We ran r2SCAN+U on MgMn2Fe3O8 (Cm) and found that its largest local moment is 3.99 μ_B, its J_s is 0.45 T and its E(lowest non-FM order) − E(FM) is -97 meV per magnetic atom.

We ran r2SCAN+rVV10 on Eu2GeS4 (P21/m) (remark: the magnetic order is undecided) and found that its largest local moment is 6.83 μ_B, its J_s is 0.96 T and its E(lowest non-FM order) − E(FM) is 1 meV per magnetic atom.

We ran r²SCAN on NaHf2VF11 (C2/m) and found that its largest local moment is 2.26 μ_B, its J_s is 0.00 T and its E(lowest non-FM order) − E(FM) is -1 meV per magnetic atom.

We ran GGA-PBE on RbNiBr3 (P63/mmc) and found that its largest local moment is 1.39 μ_B, its J_s is 0.00 T and its E(lowest non-FM order) − E(FM) is -11 meV per magnetic atom.

We ran r²SCAN on Na2MnH2O (Cmc21) and found that its largest local moment is 3.52 μ_B, its J_s is 0.00 T and its E(lowest non-FM order) − E(FM) is -121 meV per magnetic atom.

We ran r²SCAN on Hf2Zr3GaAl3 (P63/mcm) and found that its largest local moment is 0.17 μ_B, its J_s is 0.06 T, its abs(P(E_F)) is 28 % and its E(lowest non-FM order) − E(FM) is 6 meV per magnetic atom.

We ran r²SCAN on Mn3Co11Si2 (Pm-3m) and found that its largest local moment is 3.33 μ_B, its J_s is 1.87 T, its abs(P(E_F)) is 39 % and its E(lowest non-FM order) − E(FM) is 70 meV per magnetic atom.

We ran r2SCAN+rVV10 on Mn2Rh3Ge (Immm) and found that its largest local moment is 3.93 μ_B, its J_s is 1.30 T, its abs(P(E_F)) is 53 % and its E(lowest non-FM order) − E(FM) is 27 meV per magnetic atom.

We ran r²SCAN on KBaCo2O6 (Pmc21) and found that its largest local moment is 2.62 μ_B, its J_s is 0.00 T and its E(lowest non-FM order) − E(FM) is -293 meV per magnetic atom.

When U2TaWN6 (C2/m) is calculated with r²SCAN, the largest local moment is 1.29 μ_B, the J_s is 0.00 T, the abs(P(E_F)) is 0.0 % and the E(lowest non-FM order) − E(FM) is -13 meV per magnetic atom.

When HgMnBr4 (R-3m) is calculated with r2SCAN+rVV10, the largest local moment is 4.53 μ_B, the J_s is 0.35 T and the E(lowest non-FM order) − E(FM) is 0.0 meV per magnetic atom.

When Li6OsO6 (R-3) is calculated with r²SCAN, the largest local moment is 0.89 μ_B and the J_s is 0.00 T.

We ran r²SCAN on CsPdRuF6 (Imma) and found that its largest local moment is 1.34 μ_B, its J_s is 0.23 T and its E(lowest non-FM order) − E(FM) is 2 meV per magnetic atom.

We ran r²SCAN on Fe10Co2P5 (C2/m) and found that its largest local moment is 2.49 μ_B, its J_s is 0.00 T, its abs(P(E_F)) is 0.0 % and its E(lowest non-FM order) − E(FM) is -7 meV per magnetic atom.

We ran r2SCAN+rVV10 on CuMn3Se4 (I-42m) (remark: the magnetic order is undecided) and found that its largest local moment is 4.13 μ_B, its J_s is 0.00 T, its abs(P(E_F)) is 0.0 % and its E(lowest non-FM order) − E(FM) is -2 meV per magnetic atom.

We ran r²SCAN on Th2Co2AlC (Immm) and found that its largest local moment is 1.00 μ_B, its J_s is 0.00 T, its abs(P(E_F)) is 0.0 % and its E(lowest non-FM order) − E(FM) is -10 meV per magnetic atom.